Calculated properties

1. wurtzite AlN [P63mc], As on N's site, charge +2, spin 1, about Cs symmetry, nucleus: As with 4 Al at 2.31 to 2.49 Å, part of the defect and with the most spin: r2SCAN on HSE06 geometries arsenic-75 quadrupolar coupling constant CQ -277 MHz, local spin population from Voronoi analysis 0.913 electrons
2. ZB gallium(III) arsenide, Ga monovacancy (VGa), charge 0, spin 3/2, about C3v symmetry, nucleus: As with 4 Ga at 2.45 to 2.47 Å, 6.9 Å from the atom with the most spin, mean of 6 alike: r2SCAN on HSE06 geometries arsenic-75 quadrupolar coupling constant CQ 13.3 MHz, local spin population from Voronoi analysis 0.046 electrons
3. 4H-carborundum, N–As complex (Nᵢ–As_{Si}), 4H polytype, charge +1, spin 1/2, on the quasi-cubic site of Si, about C1 symmetry, nucleus: As with 4 C at 1.84 to 1.92 Å, part of the defect, 1.84 Å from the atom with the most spin: PBEsol on HSE06 geometries arsenic-75 quadrupolar coupling constant CQ -39.8 MHz, local spin population from Voronoi analysis 0.005 electrons
4. alpha-quartz silicon dioxide, B–As complex (BSi–AsSi), charge +1, spin 1/2, about C1 symmetry, nucleus: As with 4 O at 1.66 to 1.68 Å, part of the defect, 3.92 Å from the atom with the most spin: PBEsol on HSE06 geometries (remark: HSE06, which gave the structure, may spread the hole too far) arsenic-75 quadrupolar coupling constant CQ -33.4 MHz, local spin population from Voronoi analysis -0.001 electrons
5. cubic diamond (carbon), vacancy–As complex (VC–AsC), charge +1, spin 1, about D3d symmetry, nucleus: As with 6 C at 2.02 Å, part of the defect, 2.02 Å from the atom with the most spin: r2SCAN on HSE06 geometries arsenic-75 quadrupolar coupling constant CQ 56.5 MHz, local spin population from Voronoi analysis -0.022 electrons
6. wurtzite GaN [P63mc], As on N's site, charge +1, spin 1/2, about C1 symmetry, nucleus: As with 4 Ga at 2.28 to 2.36 Å, part of the defect and with the most spin: PBEsol on HSE06 geometries arsenic-75 quadrupolar coupling constant CQ 159 MHz, local spin population from Voronoi analysis 0.272 electrons
7. monoclinic gallia, As at the O position (AsO), charge 0, spin 1/2, on the O site with 3 Ga at a mean 1.91 Å, about Cs symmetry, nucleus: As with 3 Ga at 2.26 to 2.34 Å, part of the defect and with the most spin: PBEsol on HSE06 geometries (remark: this charge is never the stable one) arsenic-75 quadrupolar coupling constant CQ 232 MHz, local spin population from Voronoi analysis 0.535 electrons
8. m-zirconium oxide, As at the Zr position (AsZr), charge -2, spin 1/2, about C1 symmetry, nucleus: As with 2 O at 1.84 to 1.85 Å, part of the defect and with the most spin: hybrid DFT (HSE06) (remark: this charge is never the stable one) arsenic-75 quadrupolar coupling constant CQ -251 MHz, ηQ 0.37, local spin population from Voronoi analysis 0.608 electrons, s contribution to the site's PAW-sphere spin magnetisation 0.003 electrons, Np↑ − Np↓ in the atom's PAW sphere 0.374 electrons, atomic d spin population ρd (PAW sphere) 0.007 electrons
9. diamond cubic elemental silicon [Fd-3m], Zn–As complex (ZnSi–AsSi), charge +1, spin 1, about C3v symmetry, nucleus: As with 3 Si at 2.39 Å and 1 Zn at 2.44 Å, part of the defect, 2.44 Å from the atom with the most spin: r2SCAN on HSE06 geometries (remark: the ground state is unsure; probably depends on the cell's size) arsenic-75 quadrupolar coupling constant CQ -103 MHz, local spin population from Voronoi analysis 0.009 electrons
10. wurtzite zinc(II) oxide, As at the O position (AsO), charge +1, spin 1, about C1 symmetry, nucleus: As with 4 Zn at 2.35 to 2.47 Å, part of the defect and with the most spin: DD-PBE0 on HSE06 geometries arsenic-75 quadrupolar coupling constant CQ -299 MHz, local spin population from Voronoi analysis 1.104 electrons
11. alpha-aluminium oxide, As at the Al position (AsAl), charge +1, spin 1/2, about C3 symmetry, nucleus: As with 6 O at 1.93 to 2.00 Å, part of the defect and with the most spin: hybrid DFT (HSE06) (remark: this charge is never the stable one) arsenic-75 quadrupolar coupling constant CQ 8.28 MHz, ηQ 0.00, local spin population from Voronoi analysis 0.282 electrons, s contribution to the site's PAW-sphere spin magnetisation 0.329 electrons, Np↑ − Np↓ in the atom's PAW sphere -0.020 electrons, atomic d spin population ρd (PAW sphere) -0.005 electrons
12. β-trisilicon tetranitride [P6₃/m], As at the N position (AsN), charge +1, spin 1/2, on the N site with 3 Si at a mean 1.73 Å, about C3h symmetry, nucleus: As with 3 Si at 2.18 Å, part of the defect and with the most spin: hybrid DFT (HSE06) (remark: this charge is never the stable one) arsenic-75 quadrupolar coupling constant CQ 186 MHz, ηQ 0.00, local spin population from Voronoi analysis 0.611 electrons, s contribution to the site's PAW-sphere spin magnetisation 0.013 electrons, Np↑ − Np↓ in the atom's PAW sphere 0.368 electrons, atomic d spin population ρd (PAW sphere) -0.002 electrons